Simulation summary

GaN (wurtzite), Zn content 4.17% and Si content 4.17% of cation sites, unstressed, disorder represented by a single Ga₄₄Zn₂Si₂N₄₈ quasirandom cell
functional: r2SCAN
remark: the same calculation in r2SCAN+rVV10 missed its lab check
ordinary component of the high-frequency dielectric tensor, E ⊥ c: 5.34
high-frequency relative permittivity ε∞ along c: 5.51

AlN (wurtzite), Ca content 8.33% and Hf content 8.33% of cation sites, (0001) film, biaxial strain ε = +1%, one quasi-random cation arrangement in an Al₄₀Ca₄Hf₄N₄₈ cell
functional: PBEsol
remark: the same calculation in r2SCAN+rVV10 missed its lab check
ordinary component of the high-frequency dielectric tensor, E ⊥ c: 5.03
high-frequency relative permittivity ε∞ along c: 5.31

wurtzite AlN with Hf on 6.25% of the cation sites and compensating vacancies on 2.08% of the cation sites, (0001) film at +3% biaxial strain, one quasi-random Al44Hf3N48 cell
functional: PBEsol
remark: the same calculation in r2SCAN+rVV10 missed its lab check
ordinary component of the high-frequency dielectric tensor, E ⊥ c: 4.86
high-frequency relative permittivity ε∞ along c: 5.09

wurtzite GaN with Gd on 16.7% of the cation sites, stress-free, one quasi-random Ga40Gd8N48 cell
functional: r²SCAN+rVV10
remark: this method missed its lab check
ordinary component of the high-frequency dielectric tensor, E ⊥ c: 5.89
high-frequency relative permittivity ε∞ along c: 5.98

Dy-doped wurtzite GaN with Dy on 8.33% of cation sites, unstressed, disorder represented by a single Ga₄₄Dy₄N₄₈ quasirandom cell
functional: HSE06
remark: the same calculation in r2SCAN+rVV10 missed its lab check
ordinary component of the high-frequency dielectric tensor, E ⊥ c: 5.27
high-frequency relative permittivity ε∞ along c: 5.40

AlN (wurtzite), Mg content 8.33% and Zr content 8.33% of cation sites, (0001) film, biaxial strain ε = +1%, one quasi-random cation arrangement in an Al₄₀Mg₄Zr₄N₄₈ cell
functional: r2SCAN
remark: the same calculation in r2SCAN+rVV10 missed its lab check
ordinary component of the high-frequency dielectric tensor, E ⊥ c: 4.58
high-frequency relative permittivity ε∞ along c: 4.81

Ca-doped wurtzite ZnO with Ca on 25% of cation sites, (0001) film, biaxial strain ε = -3%, one quasi-random cation arrangement in a Zn₃₆Ca₁₂O₄₈ cell
functional: r²SCAN+rVV10
remark: this method missed its lab check
ordinary component of the high-frequency dielectric tensor, E ⊥ c: 3.91
high-frequency relative permittivity ε∞ along c: 4.02

AlN (wurtzite), Li content 4.17% and Hf content 8.33% of cation sites, unstressed, disorder represented by a single Al₄₂Hf₄Li₂N₄₈ quasirandom cell
functional: PBEsol
remark: the same calculation in r2SCAN+rVV10 missed its lab check
ordinary component of the high-frequency dielectric tensor, E ⊥ c: 4.87
high-frequency relative permittivity ε∞ along c: 5.14

wurtzite-structure GaN with an overall cation-site Sc fraction of 25% and the dopants placed only in every other basal plane, relaxed lattice, Ga₃₆Sc₁₂N₄₈ simulation cell
functional: r²SCAN+rVV10
remark: this method missed its lab check
ordinary component of the high-frequency dielectric tensor, E ⊥ c: 5.76
high-frequency relative permittivity ε∞ along c: 5.77

AlN (wurtzite), Zn content 8.33% and Ti content 8.33% of cation sites, (0001) film, biaxial strain ε = 0%, one quasi-random cation arrangement in an Al₄₀Zn₄Ti₄N₄₈ cell
functional: r2SCAN
remark: the same calculation in r2SCAN+rVV10 missed its lab check
ordinary component of the high-frequency dielectric tensor, E ⊥ c: 4.68
high-frequency relative permittivity ε∞ along c: 5.08

w-AlN with 6.25% O on the anion sublattice and 2.08% compensating vacancies on the cation sublattice, (0001)-oriented film, -1% biaxial strain, Al₄₇N₄₅O₃ supercell
functional: r2SCAN
remark: the same calculation in r2SCAN+rVV10 missed its lab check
ordinary component of the high-frequency dielectric tensor, E ⊥ c: 4.05
high-frequency relative permittivity ε∞ along c: 4.25

Y-doped wurtzite Al₀.₆₇Sc₀.₃₃N with Y on 4.17% of cation sites, unstressed, disorder represented by a single Al₃₀Sc₁₆Y₂N₄₈ quasirandom cell
functional: r2SCAN
remark: the same calculation in r2SCAN+rVV10 missed its lab check
ordinary component of the high-frequency dielectric tensor, E ⊥ c: 5.07
high-frequency relative permittivity ε∞ along c: 5.28

wurtzite Zn0.67Mg0.33O with Zr on 4.17% of the cation sites and compensating vacancies on 4.17% of the cation sites, stress-free, one quasi-random Zn28Mg16Zr2O48 cell
functional: r2SCAN
remark: the same calculation in r2SCAN+rVV10 missed its lab check
ordinary component of the high-frequency dielectric tensor, E ⊥ c: 3.57
high-frequency relative permittivity ε∞ along c: 3.66

(C, O)-codoped wurtzite AlN (2.08% and 2.08% of anion sites, respectively), relaxed lattice, Al₄₈CN₄₆O simulation cell
functional: LDA
remark: the same calculation in r2SCAN+rVV10 missed its lab check
ordinary component of the high-frequency dielectric tensor, E ⊥ c: 4.46
high-frequency relative permittivity ε∞ along c: 4.70

wurtzite Al0.75Sc0.25N with Ca on 4.17% of the cation sites and O on 4.17% of the anion sites, stress-free, one quasi-random Al34Sc12Ca2N46O2 cell
functional: PBEsol
remark: the same calculation in r2SCAN+rVV10 missed its lab check
ordinary component of the high-frequency dielectric tensor, E ⊥ c: 5.20
high-frequency relative permittivity ε∞ along c: 5.46

Y-doped wurtzite Ga₀.₇₅Sc₀.₂₅N with Y on 4.17% of cation sites, unstressed, disorder represented by a single Ga₃₄Sc₁₂Y₂N₄₈ quasirandom cell
functional: r2SCAN
remark: the same calculation in r2SCAN+rVV10 missed its lab check
ordinary component of the high-frequency dielectric tensor, E ⊥ c: 5.75
high-frequency relative permittivity ε∞ along c: 5.86

wurtzite Zn₀.₆₇Mg₀.₃₃O doped with Ce (4.17% of cation sites), charge-compensated by cation vacancies (4.17% of cation sites), unstressed, disorder represented by a single Zn₂₈Mg₁₆Ce₂O₄₈ quasirandom cell
functional: LDA
remark: the same calculation in r2SCAN+rVV10 missed its lab check
ordinary component of the high-frequency dielectric tensor, E ⊥ c: 4.08
high-frequency relative permittivity ε∞ along c: 4.19

In-doped wurtzite AlN with In on 16.7% of cation sites, (0001) film, biaxial strain ε = -2%, one quasi-random cation arrangement in an Al₄₀In₈N₄₈ cell
functional: r2SCAN
remark: the same calculation in r2SCAN+rVV10 missed its lab check
ordinary component of the high-frequency dielectric tensor, E ⊥ c: 4.51
high-frequency relative permittivity ε∞ along c: 4.78

Gd-doped wurtzite Al₀.₈₃Sc₀.₁₇N with Gd on 16.7% of cation sites, unstressed, disorder represented by a single Al₃₂Sc₈Gd₈N₄₈ quasirandom cell
functional: LDA
remark: the same calculation in r2SCAN+rVV10 missed its lab check
ordinary component of the high-frequency dielectric tensor, E ⊥ c: 5.66
high-frequency relative permittivity ε∞ along c: 5.80

Lu-doped wurtzite GaN with Lu on 16.7% of cation sites, (0001) film, biaxial strain ε = -3%, one quasi-random cation arrangement in a Ga₄₀Lu₈N₄₈ cell
functional: PBEsol
remark: the same calculation in r2SCAN+rVV10 missed its lab check
ordinary component of the high-frequency dielectric tensor, E ⊥ c: 6.01
high-frequency relative permittivity ε∞ along c: 6.31

Gd-doped wurtzite Al₀.₇₅Sc₀.₂₅N with Gd on 2.08% of cation sites, unstressed, disorder represented by a single Al₃₅Sc₁₂GdN₄₈ quasirandom cell
functional: PBEsol
remark: the same calculation in r2SCAN+rVV10 missed its lab check
ordinary component of the high-frequency dielectric tensor, E ⊥ c: 5.30
high-frequency relative permittivity ε∞ along c: 5.55

wurtzite Al0.75Sc0.25N with Ca on 4.17% of the cation sites and Si on 4.17% of the cation sites, stress-free, one quasi-random Al32Sc12Si2Ca2N48 cell
functional: r2SCAN
remark: the same calculation in r2SCAN+rVV10 missed its lab check
ordinary component of the high-frequency dielectric tensor, E ⊥ c: 4.84
high-frequency relative permittivity ε∞ along c: 5.03

B-doped wurtzite AlN with B on 4.17% of cation sites, (0001) film, biaxial strain ε = -3%, one quasi-random cation arrangement in an Al₄₆B₂N₄₈ cell
functional: r²SCAN+rVV10
remark: this method missed its lab check
ordinary component of the high-frequency dielectric tensor, E ⊥ c: 4.16
high-frequency relative permittivity ε∞ along c: 4.43

Sc-doped wurtzite GaN with Sc on 33.3% of cation sites, (0001) film, biaxial strain ε = +1%, one quasi-random cation arrangement in a Ga₃₂Sc₁₆N₄₈ cell
functional: LDA
remark: the same calculation in r2SCAN+rVV10 missed its lab check
ordinary component of the high-frequency dielectric tensor, E ⊥ c: 6.20
high-frequency relative permittivity ε∞ along c: 6.40

wurtzite GaN with Be on 16.7% of the cation sites and Si on 16.7% of the cation sites, stress-free, one quasi-random Ga32Be8Si8N48 cell
functional: r²SCAN+rVV10
remark: this method missed its lab check
ordinary component of the high-frequency dielectric tensor, E ⊥ c: 5.05
high-frequency relative permittivity ε∞ along c: 5.22

wurtzite AlN carrying Be on the cation sublattice at 2.08% site occupancy and O on the anion sublattice at 2.08% site occupancy, unstressed, disorder represented by a single Al₄₇BeN₄₇O quasirandom cell
functional: PBEsol
remark: the same calculation in r2SCAN+rVV10 missed its lab check
ordinary component of the high-frequency dielectric tensor, E ⊥ c: 4.51
high-frequency relative permittivity ε∞ along c: 4.73

AlN (wurtzite), Ca content 16.7% and Ti content 16.7% of cation sites, (0001) film, biaxial strain ε = 0%, one quasi-random cation arrangement in an Al₃₂Ca₈Ti₈N₄₈ cell
functional: r2SCAN
remark: the same calculation in r2SCAN+rVV10 missed its lab check
ordinary component of the high-frequency dielectric tensor, E ⊥ c: 5.14
high-frequency relative permittivity ε∞ along c: 5.33

GaN (wurtzite), Be content 12.5% and Hf content 12.5% of cation sites, unstressed, disorder represented by a single Ga₃₆Be₆Hf₆N₄₈ quasirandom cell
functional: LDA
remark: the same calculation in r2SCAN+rVV10 missed its lab check
ordinary component of the high-frequency dielectric tensor, E ⊥ c: 6.02
high-frequency relative permittivity ε∞ along c: 6.27

Mg-doped wurtzite ZnO with Mg on 16.7% of cation sites, (0001) film, biaxial strain ε = +2%, one quasi-random cation arrangement in a Zn₄₀Mg₈O₄₈ cell
functional: r2SCAN
remark: the same calculation in r2SCAN+rVV10 missed its lab check
ordinary component of the high-frequency dielectric tensor, E ⊥ c: 3.97
high-frequency relative permittivity ε∞ along c: 3.99

anion-substituted WZ Al₀.₇₅Sc₀.₂₅N ([As] = 2.08% of anions), unstressed, disorder represented by a single Al₃₆Sc₁₂N₄₇As quasirandom cell
functional: LDA
remark: the same calculation in r2SCAN+rVV10 missed its lab check
ordinary component of the high-frequency dielectric tensor, E ⊥ c: 5.29
high-frequency relative permittivity ε∞ along c: 5.64

AlN (wurtzite), Zn content 16.7% and Zr content 16.7% of cation sites, (0001) film, biaxial strain ε = -2%, one quasi-random cation arrangement in an Al₃₂Zn₈Zr₈N₄₈ cell
functional: r²SCAN+rVV10
remark: this method missed its lab check
ordinary component of the high-frequency dielectric tensor, E ⊥ c: 5.24
high-frequency relative permittivity ε∞ along c: 5.44

wurtzite Al0.67Sc0.33N with Ga on 16.7% of the cation sites, stress-free, one quasi-random Al24Sc16Ga8N48 cell
functional: LDA
remark: the same calculation in r2SCAN+rVV10 missed its lab check
ordinary component of the high-frequency dielectric tensor, E ⊥ c: 5.55
high-frequency relative permittivity ε∞ along c: 5.84